First-principles data

Pd3In [Pmm2, No. 25], at the lattice parameters of Pd3Ag
functional: PBEsol
electron-phonon coupling constant λ: 0.162
300 K electron mean free path: 15.15 nm

TaVGe2Si2 [Amm2]
functional: r2SCAN
electron-phonon coupling constant λ: 0.287
300 K electron mean free path: 10.79 nm

Heusler ScCu2In [Fm-3m, No. 225]
functional: r2SCAN
electron-phonon coupling constant λ: 0.290
300 K electron mean free path: 10.21 nm

Ba2ZnIn3 [Cm]
functional: r2SCAN
electron-phonon coupling constant λ: 0.440
300 K electron mean free path: 5.459 nm

ZrTiNb2N2 [Pm, No. 6], at the lattice parameters of ZrTiMo2N2
functional: r2SCAN
electron-phonon coupling constant λ: 0.279
300 K electron mean free path: 7.577 nm

TaW2 [Fd-3m, No. 227], at the lattice parameters of TaV2
functional: r2SCAN
electron-phonon coupling constant λ: 1.032
300 K electron mean free path: 2.166 nm

Ga2NP [P3m1, No. 156], +2.4% biaxial strain parallel to (10-10)
functional: PBEsol
remark: doubtful
electron-phonon coupling constant λ: 0.137
300 K electron mean free path: 28.03 nm

VWCN [Pm, No. 6]
functional: PBEsol
remark: doubtful
electron-phonon coupling constant λ: 0.089
300 K electron mean free path: 28.00 nm

Y4SbS3 [Cmmm, No. 65]
functional: r2SCAN
electron-phonon coupling constant λ: 0.474
300 K electron mean free path: 4.780 nm

LaPdIn2Si [Imm2]
functional: r2SCAN
electron-phonon coupling constant λ: 0.362
300 K electron mean free path: 9.050 nm

Zr2AgIn [Cmmm, No. 65]
functional: r2SCAN
electron-phonon coupling constant λ: 0.568
300 K electron mean free path: 4.176 nm

NiGe [P213]
functional: PBEsol
remark: doubtful
electron-phonon coupling constant λ: 0.182
300 K electron mean free path: 7.595 nm

LuNi4Ga [F-43m, No. 216]
functional: r2SCAN
electron-phonon coupling constant λ: 0.415
300 K electron mean free path: 3.456 nm

Zr3Nb3Ir2 [Pmm2, No. 25], at the lattice parameters of Ti3Nb3Ir2
functional: r2SCAN
electron-phonon coupling constant λ: 0.489
300 K electron mean free path: 4.309 nm

PtAu3 [Pmm2, No. 25]
functional: r2SCAN
electron-phonon coupling constant λ: 0.190
300 K electron mean free path: 22.20 nm

TiIn [Pmma, No. 51]
functional: PBEsol
electron-phonon coupling constant λ: 0.361
300 K electron mean free path: 3.794 nm